Relaxed structures from a DFT study of these cases:
- the reaction Si(CH3COO)3* + CH3COOH(g) → Si(CH3COO)4* + H* (on O) at a top Si atom (originally bonded to 4 O) on amorphous SiO2 with 1.4 free OH per nm²
- the reaction Si(CH3COO)4* + 4 H* (on O) → Si vacancy holding 4 H + Si(CH3COO)4(g) at a top Si atom (originally bonded to 4 O) on amorphous SiO2 with 1.4 free OH per nm²
- the reaction Si* + 4 CH3COOH(g) → Si vacancy holding 4 H + Si(CH3COO)4(g) at a top Si atom (originally bonded to 4 O) on amorphous SiO2 with 1.4 free OH per nm²
- a top Si atom (originally bonded to 4 O) carrying 3 CH3COO (the surface has 3 H on its O atoms) on amorphous SiO2 with 1.4 free OH per nm²
- a top Si atom (originally bonded to 4 O) carrying 4 CH3COO (the surface has 4 H on its O atoms) on amorphous SiO2 with 1.4 free OH per nm²

They can include metastable forms and reference structures, such as a clean host or a free molecule. Learned potentials proposed many of the starting structures, and made any amorphous part.

A slab (H12O58Si28), relaxed in r2SCAN+rVV10 with the first 34 atoms held:
98
Lattice="12.0481 0 0 -0.1842 12.0409 0 0 0 30" pbc="T T F"
H 6.495 8.504 6
H 1.397 2.37 6.221
H 5.891 4.253 6.189
H 11.44 11.547 6.235
O 0.269 11.591 6.618
O 0.771 2.226 6.933
O 8.161 3.645 7.092
H 10.633 4.226 7.212
Si 6.606 3.958 7.436
Si 6.571 8.685 7.449
Si 0.771 0.764 7.654
O 7.192 10.182 7.744
H 2.94 4.14 7.884
Si 9.444 3.98 8.027
O 5.941 2.668 8.148
O 7.549 7.546 8.092
O 5.076 8.57 8.086
O 2.237 0.405 8.21
O 6.488 5.182 8.481
O 9.145 0.083 8.704
O 11.695 0.874 8.784
O 9.067 5.368 8.81
O 3.884 10.753 8.875
O 9.703 2.679 8.951
Si 7.654 6.183 8.968
Si 7.948 10.878 9.001
Si 3.326 0.06 9.346
Si 10.2 1.178 9.301
Si 4.285 9.267 9.312
O 8.806 9.659 9.647
O 2.968 8.441 9.835
O 6.863 11.426 10.101
O 5.329 9.28 10.562
O 2.308 11.819 10.685
Si 3.043 4.291 9.375
O 4.466 1.14 9.638
Si 5.364 2.459 9.622
O 3.077 5.88 9.565
O 4.421 3.697 10.026
O 1.824 3.635 10.233
O 6.695 2.319 10.533
O 7.334 6.401 10.539
Si 2.87 7.05 10.636
O 10.359 1.059 10.884
O 1.44 6.896 11.35
Si 9.121 9.449 11.256
O 9.082 3.191 11.608
O 10.56 10.059 11.646
O 11.756 3.187 11.699
O 4.121 7.101 11.674
Si 7.049 11.524 11.701
Si 7.671 2.449 11.779
Si 1.319 3.35 11.758
O 8.984 7.926 11.752
Si 10.444 2.308 11.923
Si 5.045 8.415 11.941
Si 7.682 6.984 12.013
Si 1.981 0.295 12.148
O 7.982 10.284 12.08
O 8.136 0.848 12.201
O 1.984 1.935 12.248
O 6.449 7.913 12.529
O 0.284 11.833 12.458
O 5.738 11.801 12.599
O 1.608 4.658 12.713
O 11.383 6.084 12.705
Si 0.934 6.184 12.723
O 4.236 9.389 12.918
O 6.829 2.991 13.002
Si 11.237 10.742 12.96
O 7.89 5.833 13.116
O 2.804 11.678 13.238
H 10.879 5.523 13.318
O 10.324 1.661 13.37
O 0.002 9.578 13.745
Si 9.095 0.595 13.901
O 1.422 7.22 13.903
Si 3.556 10.422 13.945
O 10.006 11.358 13.877
Si 5.968 11.988 14.258
O 7.564 11.638 14.408
O 9.672 4.644 14.52
Si 7.075 2.626 14.577
Si 8.166 5.301 14.648
Si 1.082 8.683 14.561
O 5.937 1.473 14.841
O 8.501 1.882 14.823
H 9.769 3.713 14.758
O 2.452 9.554 14.76
H 9.002 9.617 14.868
O 4.784 11.043 14.852
O 9.302 8.721 15.067
O 7.152 4.107 15.211
H 10.199 8.807 15.413
H 8.439 7.354 15.52
O 8.034 6.479 15.713
O 0.339 8.46 15.991
H 0.669 7.784 16.585

A slab (H12O58Si28), relaxed in r2SCAN+rVV10 with the first 34 atoms held:
98
Lattice="12.0481 0 0 -0.1842 12.0409 0 0 0 30" pbc="T T F"
H 6.495 8.504 6
H 1.397 2.37 6.221
H 5.891 4.253 6.189
H 11.44 11.547 6.235
O 0.269 11.591 6.618
O 0.771 2.226 6.933
O 8.161 3.645 7.092
H 10.633 4.226 7.212
Si 6.606 3.958 7.436
Si 6.571 8.685 7.449
Si 0.771 0.764 7.654
O 7.192 10.182 7.744
H 2.94 4.14 7.884
Si 9.444 3.98 8.027
O 5.941 2.668 8.148
O 7.549 7.546 8.092
O 5.076 8.57 8.086
O 2.237 0.405 8.21
O 6.488 5.182 8.481
O 9.145 0.083 8.704
O 11.695 0.874 8.784
O 9.067 5.368 8.81
O 3.884 10.753 8.875
O 9.703 2.679 8.951
Si 7.654 6.183 8.968
Si 7.948 10.878 9.001
Si 3.326 0.06 9.346
Si 10.2 1.178 9.301
Si 4.285 9.267 9.312
O 8.806 9.659 9.647
O 2.968 8.441 9.835
O 6.863 11.426 10.101
O 5.329 9.28 10.562
O 2.308 11.819 10.685
Si 3.043 4.291 9.375
O 4.466 1.14 9.637
Si 5.363 2.459 9.621
O 3.078 5.881 9.563
O 4.421 3.697 10.025
O 1.824 3.634 10.232
O 6.69 2.315 10.538
O 7.324 6.398 10.538
Si 2.866 7.049 10.635
O 10.359 1.058 10.884
O 1.434 6.895 11.341
Si 9.124 9.443 11.257
O 9.076 3.191 11.601
O 11.746 3.195 11.684
O 4.116 7.1 11.675
O 8.982 7.917 11.735
O 10.563 10.04 11.669
Si 7.051 11.524 11.699
Si 7.668 2.448 11.781
Si 1.308 3.354 11.754
Si 10.44 2.313 11.919
Si 5.041 8.414 11.939
Si 7.677 6.984 12.011
O 7.984 10.285 12.077
Si 1.984 0.292 12.15
O 8.138 0.846 12.205
O 1.958 1.932 12.245
O 6.446 7.917 12.529
O 0.308 11.784 12.486
O 5.741 11.798 12.599
O 1.594 4.662 12.708
O 11.364 6.076 12.677
Si 0.914 6.188 12.713
O 4.232 9.391 12.913
O 6.833 2.986 13.011
Si 11.239 10.716 12.99
O 7.875 5.831 13.113
O 2.837 11.708 13.23
H 10.862 5.536 13.31
O 10.325 1.666 13.366
O -0.054 9.546 13.829
Si 9.106 0.595 13.899
O 1.381 7.23 13.89
Si 3.561 10.434 13.933
O 10.014 11.365 13.888
Si 5.969 11.985 14.256
O 7.565 11.62 14.406
O 9.655 4.673 14.523
Si 7.082 2.618 14.583
Si 8.141 5.309 14.649
Si 1.091 8.669 14.603
H 8.274 9.713 14.613
O 2.439 9.589 14.742
O 5.944 1.465 14.845
O 8.503 1.863 14.832
H 9.79 3.772 14.838
O 8.723 8.869 14.774
O 4.793 11.033 14.852
H 9.614 9.112 15.046
O 7.155 4.095 15.222
H 8.189 7.411 15.429
O 7.975 6.492 15.703
O 0.557 8.326 16.092
H 0.835 8.894 16.812

A slab (H12O58Si28), relaxed in r2SCAN+rVV10 with the first 34 atoms held:
98
Lattice="12.0481 0 0 -0.1842 12.0409 0 0 0 30" pbc="T T F"
H 6.495 8.504 6
H 1.397 2.37 6.221
H 5.891 4.253 6.189
H 11.44 11.547 6.235
O 0.269 11.591 6.618
O 0.771 2.226 6.933
O 8.161 3.645 7.092
H 10.633 4.226 7.212
Si 6.606 3.958 7.436
Si 6.571 8.685 7.449
Si 0.771 0.764 7.654
O 7.192 10.182 7.744
H 2.94 4.14 7.884
Si 9.444 3.98 8.027
O 5.941 2.668 8.148
O 7.549 7.546 8.092
O 5.076 8.57 8.086
O 2.237 0.405 8.21
O 6.488 5.182 8.481
O 9.145 0.083 8.704
O 11.695 0.874 8.784
O 9.067 5.368 8.81
O 3.884 10.753 8.875
O 9.703 2.679 8.951
Si 7.654 6.183 8.968
Si 7.948 10.878 9.001
Si 3.326 0.06 9.346
Si 10.2 1.178 9.301
Si 4.285 9.267 9.312
O 8.806 9.659 9.647
O 2.968 8.441 9.835
O 6.863 11.426 10.101
O 5.329 9.28 10.562
O 2.308 11.819 10.685
Si 3.038 4.291 9.377
O 4.47 1.138 9.635
Si 5.365 2.46 9.625
O 3.092 5.883 9.554
O 4.413 3.693 10.025
O 1.816 3.66 10.25
O 7.348 6.416 10.54
O 6.686 2.348 10.553
Si 2.885 7.048 10.63
O 10.353 1.042 10.879
O 1.455 6.889 11.342
Si 9.122 9.459 11.256
O 9.093 3.174 11.625
O 10.562 10.059 11.639
O 11.748 3.155 11.704
O 4.134 7.099 11.67
Si 7.044 11.523 11.702
Si 7.678 2.435 11.794
Si 1.303 3.347 11.768
O 9.014 7.92 11.778
Si 10.442 2.271 11.941
Si 5.041 8.425 11.944
Si 7.676 6.994 12.015
O 7.971 10.269 12.072
Si 1.983 0.297 12.152
O 8.124 0.836 12.182
O 1.995 1.941 12.247
O 6.453 7.927 12.527
O 0.279 11.849 12.452
H 10.853 6.854 12.573
O 5.731 11.788 12.6
O 1.547 4.665 12.729
Si 0.956 6.209 12.734
O 11.378 6.063 12.757
O 4.228 9.387 12.923
O 6.876 2.991 13.039
Si 11.261 10.729 12.959
O 7.888 5.841 13.119
O 2.798 11.671 13.242
O 10.328 1.582 13.364
O 0.067 9.547 13.652
Si 9.121 0.544 13.947
O 1.433 7.235 13.9
O 10.025 11.29 13.911
Si 3.551 10.419 13.961
H 10.282 5.218 14.133
Si 5.977 11.976 14.258
O 7.568 11.598 14.392
Si 7.135 2.592 14.605
Si 1.089 8.692 14.599
Si 8.113 5.328 14.661
O 5.967 1.46 14.849
O 9.646 4.85 14.767
O 2.469 9.55 14.791
O 8.528 1.817 14.864
O 4.789 11.039 14.855
H 9.458 9.414 14.989
O 7.183 4.085 15.244
O 9.768 8.523 15.194
H 8.985 8.016 15.463
O 7.725 6.612 15.599
H 11.482 8.429 15.984
O 0.407 8.474 16.035
H 7.362 6.418 16.466

A slab (H12O58Si28), relaxed in r2SCAN+rVV10 with the first 34 atoms held:
98
Lattice="12.0481 0 0 -0.1842 12.0409 0 0 0 30" pbc="T T F"
H 6.495 8.504 6
H 1.397 2.37 6.221
H 5.891 4.253 6.189
H 11.44 11.547 6.235
O 0.269 11.591 6.618
O 0.771 2.226 6.933
O 8.161 3.645 7.092
H 10.633 4.226 7.212
Si 6.606 3.958 7.436
Si 6.571 8.685 7.449
Si 0.771 0.764 7.654
O 7.192 10.182 7.744
H 2.94 4.14 7.884
Si 9.444 3.98 8.027
O 5.941 2.668 8.148
O 7.549 7.546 8.092
O 5.076 8.57 8.086
O 2.237 0.405 8.21
O 6.488 5.182 8.481
O 9.145 0.083 8.704
O 11.695 0.874 8.784
O 9.067 5.368 8.81
O 3.884 10.753 8.875
O 9.703 2.679 8.951
Si 7.654 6.183 8.968
Si 7.948 10.878 9.001
Si 3.326 0.06 9.346
Si 10.2 1.178 9.301
Si 4.285 9.267 9.312
O 8.806 9.659 9.647
O 2.968 8.441 9.835
O 6.863 11.426 10.101
O 5.329 9.28 10.562
O 2.308 11.819 10.685
Si 3.043 4.291 9.375
O 4.466 1.14 9.637
Si 5.364 2.459 9.621
O 3.077 5.88 9.565
O 4.422 3.697 10.026
O 1.824 3.635 10.233
O 6.695 2.319 10.533
O 7.333 6.4 10.539
Si 2.87 7.05 10.636
O 10.359 1.06 10.884
O 1.44 6.896 11.35
Si 9.122 9.448 11.255
O 9.081 3.192 11.607
O 10.56 10.059 11.646
O 11.755 3.188 11.698
O 4.121 7.1 11.674
O 8.984 7.925 11.75
Si 7.049 11.523 11.701
Si 7.67 2.449 11.779
Si 1.318 3.35 11.758
Si 10.444 2.309 11.923
Si 5.045 8.415 11.941
Si 7.682 6.983 12.013
Si 1.981 0.294 12.149
O 7.982 10.284 12.08
O 8.137 0.848 12.201
O 1.983 1.935 12.248
O 6.449 7.913 12.529
O 0.285 11.831 12.458
O 5.739 11.8 12.599
O 1.608 4.658 12.713
O 11.383 6.084 12.705
Si 0.934 6.184 12.723
O 4.236 9.389 12.918
O 6.829 2.99 13.003
Si 11.236 10.741 12.961
O 7.889 5.833 13.116
O 2.805 11.679 13.237
H 10.878 5.523 13.318
O 10.323 1.664 13.37
O -0.001 9.577 13.748
Si 9.095 0.596 13.9
O 1.421 7.221 13.904
Si 3.555 10.422 13.945
O 10.006 11.36 13.876
Si 5.968 11.987 14.258
O 7.565 11.637 14.408
O 9.671 4.643 14.518
Si 7.075 2.625 14.577
Si 8.165 5.3 14.647
Si 1.081 8.683 14.563
O 5.937 1.472 14.841
O 8.5 1.881 14.824
H 9.768 3.712 14.756
O 2.451 9.554 14.76
H 8.953 9.622 14.848
O 4.784 11.042 14.852
O 9.269 8.729 15.035
O 7.152 4.106 15.211
H 10.163 8.827 15.385
H 8.427 7.357 15.511
O 8.034 6.478 15.712
O 0.341 8.46 15.994
H 0.674 7.787 16.589

A slab (H12O58Si28), relaxed in r2SCAN+rVV10 with the first 34 atoms held:
98
Lattice="12.0481 0 0 -0.1842 12.0409 0 0 0 30" pbc="T T F"
H 6.495 8.504 6
H 1.397 2.37 6.221
H 5.891 4.253 6.189
H 11.44 11.547 6.235
O 0.269 11.591 6.618
O 0.771 2.226 6.933
O 8.161 3.645 7.092
H 10.633 4.226 7.212
Si 6.606 3.958 7.436
Si 6.571 8.685 7.449
Si 0.771 0.764 7.654
O 7.192 10.182 7.744
H 2.94 4.14 7.884
Si 9.444 3.98 8.027
O 5.941 2.668 8.148
O 7.549 7.546 8.092
O 5.076 8.57 8.086
O 2.237 0.405 8.21
O 6.488 5.182 8.481
O 9.145 0.083 8.704
O 11.695 0.874 8.784
O 9.067 5.368 8.81
O 3.884 10.753 8.875
O 9.703 2.679 8.951
Si 7.654 6.183 8.968
Si 7.948 10.878 9.001
Si 3.326 0.06 9.346
Si 10.2 1.178 9.301
Si 4.285 9.267 9.312
O 8.806 9.659 9.647
O 2.968 8.441 9.835
O 6.863 11.426 10.101
O 5.329 9.28 10.562
O 2.308 11.819 10.685
Si 3.046 4.29 9.376
O 4.465 1.14 9.634
Si 5.366 2.457 9.623
O 3.088 5.882 9.56
O 4.421 3.695 10.026
O 1.824 3.653 10.244
O 6.693 2.32 10.535
O 7.335 6.413 10.536
Si 2.887 7.05 10.632
O 10.35 1.049 10.881
O 1.453 6.904 11.342
Si 9.117 9.443 11.258
O 9.073 3.187 11.611
O 11.73 3.182 11.658
O 4.134 7.098 11.672
O 10.559 10.029 11.67
Si 7.046 11.524 11.702
Si 7.662 2.444 11.79
Si 1.285 3.348 11.754
O 9.014 7.897 11.751
Si 10.429 2.299 11.925
Si 5.049 8.42 11.943
Si 7.674 6.972 12.019
O 7.971 10.268 12.073
Si 1.975 0.29 12.151
O 8.13 0.842 12.197
O 1.948 1.933 12.244
H 10.807 6.804 12.428
O 6.461 7.929 12.523
O 0.295 11.787 12.475
O 5.733 11.793 12.598
O 1.527 4.666 12.718
O 11.351 6.058 12.715
Si 0.924 6.205 12.711
O 4.233 9.389 12.916
O 6.823 2.989 13.009
Si 11.226 10.725 12.993
O 7.879 5.809 13.103
O 2.819 11.695 13.231
O 10.328 1.64 13.361
O -0.051 9.54 13.795
Si 9.103 0.599 13.917
O 1.385 7.224 13.902
Si 3.555 10.43 13.94
O 10.001 11.352 13.893
H 10.148 5.323 14.251
Si 5.965 11.992 14.259
O 7.56 11.611 14.4
Si 7.087 2.632 14.587
Si 1.072 8.681 14.6
H 8.329 9.721 14.606
Si 7.971 5.433 14.727
O 2.437 9.567 14.735
O 5.942 1.471 14.84
O 8.49 1.86 14.823
O 8.693 8.841 14.79
O 4.783 11.039 14.85
O 9.537 5.081 14.958
O 7.103 4.108 15.222
H 9.508 9.008 15.276
H 7.742 7.51 15.426
O 7.362 6.626 15.608
O 0.42 8.437 16.059
H 0.766 7.738 16.615

A slab (H12O58Si28), relaxed in r2SCAN+rVV10 with the first 34 atoms held:
98
Lattice="12.0481 0 0 -0.1842 12.0409 0 0 0 30" pbc="T T F"
H 6.495 8.504 6
H 1.397 2.37 6.221
H 5.891 4.253 6.189
H 11.44 11.547 6.235
O 0.269 11.591 6.618
O 0.771 2.226 6.933
O 8.161 3.645 7.092
H 10.633 4.226 7.212
Si 6.606 3.958 7.436
Si 6.571 8.685 7.449
Si 0.771 0.764 7.654
O 7.192 10.182 7.744
H 2.94 4.14 7.884
Si 9.444 3.98 8.027
O 5.941 2.668 8.148
O 7.549 7.546 8.092
O 5.076 8.57 8.086
O 2.237 0.405 8.21
O 6.488 5.182 8.481
O 9.145 0.083 8.704
O 11.695 0.874 8.784
O 9.067 5.368 8.81
O 3.884 10.753 8.875
O 9.703 2.679 8.951
Si 7.654 6.183 8.968
Si 7.948 10.878 9.001
Si 3.326 0.06 9.346
Si 10.2 1.178 9.301
Si 4.285 9.267 9.312
O 8.806 9.659 9.647
O 2.968 8.441 9.835
O 6.863 11.426 10.101
O 5.329 9.28 10.562
O 2.308 11.819 10.685
Si 3.034 4.293 9.377
O 4.468 1.14 9.634
Si 5.36 2.463 9.623
O 3.084 5.884 9.564
O 4.409 3.696 10.023
O 1.811 3.659 10.247
O 6.681 2.358 10.545
O 7.343 6.418 10.537
Si 2.881 7.052 10.635
O 10.36 1.044 10.879
O 1.449 6.903 11.348
Si 9.119 9.463 11.264
O 9.086 3.186 11.612
O 11.729 3.178 11.684
O 4.126 7.107 11.679
O 10.561 10.035 11.682
Si 7.046 11.535 11.703
Si 7.672 2.442 11.785
Si 1.285 3.348 11.761
O 9.009 7.918 11.785
Si 10.432 2.282 11.932
Si 5.043 8.429 11.945
Si 7.67 6.989 12.012
O 7.964 10.274 12.072
Si 1.978 0.288 12.155
O 8.126 0.85 12.163
O 1.951 1.933 12.241
H 10.834 6.818 12.425
O 6.449 7.915 12.532
O 0.305 11.778 12.493
O 5.732 11.811 12.597
O 1.531 4.666 12.725
O 11.355 6.056 12.716
Si 0.937 6.211 12.728
O 4.253 9.405 12.924
O 6.87 3.001 13.029
Si 11.246 10.703 13.019
O 7.885 5.82 13.101
O 2.838 11.711 13.229
O 10.324 1.616 13.364
O -0.025 9.503 13.782
O 1.382 7.221 13.916
Si 3.564 10.446 13.946
O 10.022 11.328 13.921
Si 9.127 0.566 13.962
H 10.24 5.245 14.057
Si 5.976 12.005 14.256
O 7.565 11.64 14.385
Si 7.132 2.616 14.597
Si 8.093 5.38 14.671
Si 1.096 8.679 14.655
O 2.458 9.579 14.735
O 5.962 1.489 14.849
O 9.668 5.019 14.811
O 8.53 1.854 14.865
O 4.795 11.059 14.855
O 7.184 4.116 15.223
O 7.758 6.643 15.637
H 6.908 6.67 16.081
H 10.446 6.152 16.229
O 0.635 8.457 16.161
H 11.892 7.91 16.374
H 9.677 7.386 16.639
O 10.546 6.977 16.726
